Within HSE06 on r²SCAN geometries, an In atom (neighbours O at 2.09, 2.10, 2.11, 2.11 and 2.18 Å; nearest metal In at 3.05 Å; 2.42 Å from the defect) at an O vacancy (charge +2; the missing O was bonded to 2 In, 1 Ga and 1 Zn; nearest metals Ga at 2.2 Å, Zn at 2.4 Å, In at 2.4 Å, In at 3.0 Å and Zn at 3.4 Å) in amorphous InGaZnO4 (remark: such values missed their lab check, which had only other elements; a learned potential made the glass) is found to have a quadrupole coupling C_Q of ¹¹⁵In of 146 MHz and a field-gradient asymmetry η of 0.60.